Crystal  Space group  Case  Theory  Remark  Result
Au2AgCo2Zn2  C2/m  -  PBEsol  doubtful: it relaxed to a cell whose proportions differ from the given one's by over 8%  energy of formation 0.0 eV per atom
monoclinic CaV₂O₆  C2/m  -0.5% uniaxial strain along [010]  PBEsol  -  energy relative to the unstrained cell 0.118 meV/atom; uniaxial stress, positive in tension -0.713 GPa